Simulation summary

a-InGaZnO4, In atom (bonded to 6 O; 3.66 Å from the defect) at interstitial H (charge -1; as H on metal; nearest metals Zn at 1.8 Å, In at 1.8 Å, In at 2.6 Å, In at 3.2 Å and Ga at 3.3 Å) / LAK on r2SCAN geometries (remark: such values missed their lab check, which had only other elements; a learned potential made the glass; usually not the lowest form at this charge; includes a lasting rearrangement of the glass) / quadrupole coupling C_Q of ¹¹⁵In: -318 MHz